{"formula": "BiGeSbTe4", "case": "ultrathin sheet, uniaxial ΔL/L0 = +1% along the in-plane direction orthogonal to a shortest lattice vector", "xc": "PET-MAD-S 1.6 (machine-learned potential)", "elastic strain energy [meV per atom]": 0.480, "uniaxial membrane stress (negative in compression) [N/m]": 0.681}
{"formula": "CuAlTi2O6", "sg": "R3", "case": "+2.4% biaxial strain in the (0001) plane", "xc": "r²SCAN+D3(BJ)", "elastic strain energy [meV per atom]": 15.91, "mean biaxial stress (tension positive) [GPa]": 10.74}
{"formula": "InN4Sc2Y", "sg": "No. 119", "case": "+1% (001) biaxial strain", "xc": "PET-OMAD-S+D3(BJ) (machine-learned potential)", "elastic strain energy [meV per atom]": 2.814, "mean biaxial stress (tension positive) [GPa]": 3.667}
{"formula": "C5Ta2Ti2V", "sg": "No. 166", "case": "+3% (0001) biaxial strain", "xc": "PET-OMAD-S (machine-learned potential)", "elastic strain energy [meV per atom]": 27.31, "mean biaxial stress (tension positive) [GPa]": 14.11}
{"formula": "HfZrS2Se2", "case": "sheet, -1.5% biaxial strain in its plane", "xc": "SevenNet-l3i5 (machine-learned potential)", "elastic strain energy [meV per atom]": 4.679, "avg. in-plane σ2D (tension > 0) [N/m]": -1.284}
{"formula": "hcp Cu", "sg": "P63/mmc", "case": "+1% biaxial strain in the (11-20) plane", "xc": "GFN1-xTB (tight binding)", "elastic strain energy [meV per atom]": 0.670, "mean biaxial stress (tension positive) [GPa]": 0.915}
{"formula": "ordered InSe0.75S0.25", "sg": "No. 160", "case": "-2.4% (0001) biaxial strain", "xc": "WC", "remark": "doubtful: it includes the strain energy of another functional's geometry", "elastic strain energy [meV per atom]": 4.067}
{"formula": "CoFe3Ni2", "sg": "No. 12", "case": "+2% (001) biaxial strain", "xc": "EAM (force field)", "elastic strain energy [meV per atom]": 1.099, "mean biaxial stress (tension positive) [GPa]": -0.924}
{"formula": "mu-Co6Nb7", "case": "+0.75% (0001) biaxial strain", "xc": "PET-OMat-S (machine-learned potential)", "elastic strain energy [meV per atom]": 1.476, "mean biaxial stress (tension positive) [GPa]": 2.168}
{"formula": "CsCl-type rubidium bromide", "case": "under uniaxial strain of +1.5% in the [110] direction", "xc": "r2SCAN meta-GGA", "elastic strain energy [meV per atom]": 0.492, "uniaxial normal stress (compression negative) [GPa]": 0.321}
{"formula": "RuPtGeSi", "sg": "P21", "case": "+3% biaxial strain in the (010) plane", "xc": "PET-OMat-S (machine-learned potential)", "elastic strain energy [meV per atom]": 14.39, "mean biaxial stress (tension positive) [GPa]": 4.823}
{"formula": "CuAu-type Ga0.5In0.5P", "case": "+0.8% (001) biaxial strain", "xc": "PET-OMat-S (machine-learned potential)", "elastic strain energy [meV per atom]": 0.937, "mean biaxial stress (tension positive) [GPa]": 0.791}
{"formula": "BiTeCl (bismuth tellurochloride)", "case": "ultrathin sheet, uniaxially strained by -0.8% along a shortest lattice vector", "xc": "SevenNet-0 (machine-learned potential)", "elastic strain energy [meV per atom]": 0.192, "uniaxial membrane stress (negative in compression) [N/m]": -0.142}
{"formula": "C2GaV", "sg": "No. 156", "case": "+1% (0001) biaxial strain", "xc": "DFT (PBEsol)", "elastic strain energy [meV per atom]": 1.938, "mean biaxial stress (tension positive) [GPa]": 2.759}
{"formula": "Ba6In5N", "sg": "No. 167", "case": "ε_biax = -3.6% in the (11-20) plane, all other strains zero", "xc": "PET-OMat-S (machine-learned potential)", "elastic strain energy [meV per atom]": 19.40, "mean biaxial stress (tension positive) [GPa]": -2.547}
{"formula": "MnP-type NiSi", "sg": "Pnma", "case": "+2% biaxial strain in the (001) plane", "xc": "GFN1-xTB (tight binding)", "remark": "doubtful: it relaxed to a cell whose proportions differ from the given one's by over 8%", "elastic strain energy [meV per atom]": 3.323, "mean biaxial stress (tension positive) [GPa]": 2.267}